Simulation summary

According to r²SCAN, the (110) surface of Ho6Ni2Ga (space group Immm) (no spin) has a work function of 3.57 eV.

At the r²SCAN level, the Ba₂CuSn₃(010) surface (space group Fmmm) shows a work function of 1.19 eV.

At the r²SCAN level, the Ca₇Ga₃N₂(100) surface (space group Cmmm) shows a work function of 2.74 eV.

According to r²SCAN, the Nb₅V₂(105) surface (space group I4/mmm) has a work function of 4.36 eV.

At the r2SCAN+rVV10 level, the Sn₄P₂S(0001) surface (space group R3̄m) shows a work function of 4.04 eV.

According to PBEsol, the CeZrIn₆(112) surface (space group P4/mmm) has a work function of 3.96 eV.

According to r²SCAN, the (110) surface of Sr7Bi3O2 (space group I4/mmm) has a work function of 2.43 eV.

According to r²SCAN, the Zr₂RuAl₃(101̄0) surface (space group P6₃/mmc) has a work function of 3.66 eV.

At the r2SCAN+rVV10 level, the SrRh₃Zn₂(213̄2) surface (space group P6/mmm) shows a work function of 3.97 eV.

According to r²SCAN, the (111) surface of PtCu2Zn (space group P4/mmm) has a work function of 4.91 eV.

At the r²SCAN level, the (102) facet of Pd₄S (tetrapalladium sulfide) (space group P4̄2₁c) shows a work function of 4.98 eV.

At the r²SCAN level, the Pd₂PtCu(021) surface (space group Cmmm) shows a work function of 5.25 eV.

According to r²SCAN, the HfAl(102) surface (space group Pnma) has a work function of 4.12 eV.

According to r²SCAN, the LaNiGeH(101) surface (space group P4/nmm) (no spin) has a work function of 3.89 eV.

At the r²SCAN level, the Y₂Pt₄AlSi₃(112) surface (space group P4̄m2) shows a work function of 4.22 eV.

At the r2SCAN+rVV10 level, the (001) surface of TaSiAs (space group P4/nmm) shows a work function of 5.26 eV.

According to r²SCAN, the SrPd₄Si₂(100) surface (space group P4₂/mnm) has a work function of 2.60 eV.

At the LDA level, the C15 TaV₂(211) surface (space group Fd3̄m) shows a work function of 4.30 eV.

At the r²SCAN level, the Hf₂GaN(101̄1) surface (space group P6₃/mmc) shows a work function of 3.89 eV.

At the r2SCAN+rVV10 level, the Sc₃Ge₇(130) surface (space group Cmmm) shows a work function of 4.48 eV.

At the r²SCAN level, the FeCoB(103) surface (space group Fmmm) shows a work function of 4.73 eV.

According to r²SCAN, the U₂Al(201) surface (space group C2/m) has a work function of 3.47 eV.

At the r²SCAN level, the Co₃Ni₈(010) surface (space group C2/m) shows a work function of 4.79 eV.

At the r²SCAN level, the (112) surface of LaRu2Si2N (space group I4/mmm) shows a work function of 4.04 eV.

As measured, La (A3 (hexagonal), P63/mmc) has a work function of 3.3 eV (thermionic emission). According to r²SCAN, the (001) facet of La (lanthanum metal) (space group Im3̄m) has a work function of 2.58 eV.

According to r²SCAN, the Nb₄CoSi(201) surface (space group P4/mcc) (no spin) has a work function of 3.97 eV.

At the r²SCAN level, the ZrRhSi₂(010) surface (space group Pnma) shows a work function of 4.25 eV.

According to r²SCAN, the V₃B₄(112) surface (space group Immm) has a work function of 4.72 eV.

According to r²SCAN, the Zr₃BSe₃(001) surface (space group P2₁/m) has a work function of 5.01 eV.

Experimentally, NiSi (Pnma) has a work function of 4.82 eV. At the r²SCAN level, the B2 nickel monosilicide(110) surface (space group Pm3̄m) (no spin) shows a work function of 4.74 eV.

According to r2SCAN+rVV10, the Y₃N₂(011̄5) surface (space group R3̄m) has a work function of 2.65 eV.

At the PBEsol level, the MgZn2-type ZrTc₂(112̄0) surface shows a work function of 4.34 eV.